Computed values

HfRh5 [Cmmm], -1.5% biaxial strain in the (100) plane | MS-PBEl | density of states within about 0.2 eV of the Fermi level: 1.033 states/eV per atom